First-principles data

gaseous RuO2(OSi(OH)3)2 was studied in ωB97M-V//ωB97X-D3(BJ), where its E(triplet) − E(singlet) equals 28.4 kJ/mol.

Within rev-vdW-DF2, Ru(acac)3(ad) → Ru(acac)2(ad) + acac(ad) at the ruthenium (0001) surface (acac: acetylacetonate) (remark: this method missed its lab check; DFT didn't follow the whole path) is found to have a transition-state level on the energy profile, with the gas-phase reactant as zero of -2.89 eV.